formula	space group	case	theory	remark	result
CdCu2GeS2Se2	Fmm2	F_{S} defect, defect formation energy minimized over growth conditions	r2SCAN with HSE06 band edges	-	E_f(q = +1, EF = E_VBM) 0.54 eV; E_f(q = -1, EF = E_VBM) 2.47 eV
SrCaO2	I41/amd	F on O's site, in the growth that favours it most	r2SCAN with HSE06 band edges	further charges may be stable	E_f(q = +1, EF = E_VBM) -3.51 eV; E_f(q = 0, EF = E_VBM) 1.49 eV
O5PdSr2Zn	Cmc21	Li_{Sr} defect, 4a position, fractional coordinates 0, 0.1, 0, equilibrated with the crystal's decomposition phases	r2SCAN with HSE06 band edges	-	E_f(q = +1, EF = E_VBM) 0.60 eV; E_f(q = -1, EF = E_VBM) 2.13 eV
skutterudite cobalt triarsenide	Im-3	C_{As} defect, defect formation energy minimized over growth conditions	r2SCAN with HSE06 band edges	-	E_f(q = 0, EF = E_VBM) 3.50 eV; E_f(q = -1, EF = E_VBM) 3.50 eV
O9P2Ti2	P-1	Li_{i} defect, defect formation energy minimized over growth conditions	r2SCAN with HSE06 band edges	further charges may be stable	E_f(q = +1, EF = E_VBM) -2.69 eV; E_f(q = 0, EF = E_VBM) 0.80 eV
antiperovskite Ca3SnO	Pm-3m	N on Sn's site, in the growth that favours it most	r2SCAN with HSE06 band edges	-	E_f(q = +1, EF = E_VBM) 2.99 eV; E_f(q = 0, EF = E_VBM) 3.26 eV; E_f(q = -1, EF = E_VBM) 4.24 eV
AgCaS3Sc	P21/m	V_{Ag} defect, defect formation energy minimized over growth conditions	r2SCAN with HSE06 band edges	further charges may be stable	E_f(q = 0, EF = E_VBM) 0.07 eV; E_f(q = -1, EF = E_VBM) 0.18 eV
zinc-blende GeSi	-	C_{Ge} defect, defect formation energy minimized over growth conditions	r2SCAN with HSE06 band edges	-	E_f(q = 0, EF = E_VBM) 2.56 eV; E_f(q = -1, EF = E_VBM) 3.75 eV; E_f(q = -2, EF = E_VBM) 5.36 eV
F2O3Te2	P-1	Al_{Te} defect, 2i site at (0.12, 0.4, 0.22), under the growth conditions most favorable for the defect	r2SCAN+rVV10 with HSE06 band edges	further charges may be stable	E_f(q = 0, EF = E_VBM) 3.32 eV; E_f(q = -1, EF = E_VBM) 4.70 eV
dicalcium hexaborate	P21/c	V_{Ca} defect, Wyckoff position 4e (0.03, 0.01, 0.28), at the chemical potential limit most favorable to the defect	r2SCAN with HSE06 band edges	-	E_f(q = +2, EF = E_VBM) 2.97 eV; E_f(q = -1, EF = E_VBM) 4.72 eV; E_f(q = -2, EF = E_VBM) 7.23 eV
LaO6Y3	C2	Mg_{La} defect, 2a site (0, 0, 0), most favorable growth conditions for the defect	r2SCAN with HSE06 band edges	-	E_f(q = +1, EF = E_VBM) 1.62 eV; E_f(q = 0, EF = E_VBM) 2.35 eV; E_f(q = -1, EF = E_VBM) 3.49 eV
Hg2CdZnS4	I-42m	Cd on Zn's site, in the growth that favours it most	r2SCAN with HSE06 band edges	-	E_f(q = +2, EF = E_VBM) 0.31 eV; E_f(q = 0, EF = E_VBM) 0.08 eV
SrAgAsO4	Cmcm	Cd on Ag's site, in equilibrium with the phases into which the crystal would decompose	r2SCAN with HSE06 band edges	-	E_f(q = +1, EF = E_VBM) -0.72 eV; E_f(q = -1, EF = E_VBM) 5.25 eV
tantalum oxynitride	C2/m	H_{i} defect, defect formation energy minimized over growth conditions	r2SCAN with HSE06 band edges	-	E_f(q = +1, EF = E_VBM) -1.29 eV; E_f(q = -1, EF = E_VBM) 4.80 eV
chalcopyrite BeP2Sn	-	C_{P} defect, defect formation energy minimized over growth conditions	r2SCAN with HSE06 band edges	-	E_f(q = 0, EF = E_VBM) 3.02 eV; E_f(q = -1, EF = E_VBM) 3.07 eV
HfOS	P213	interstitial Hf, in the growth that favours it most	r2SCAN with HSE06 band edges	further charges may be stable	E_f(q = -4, EF = E_VBM) 23.94 eV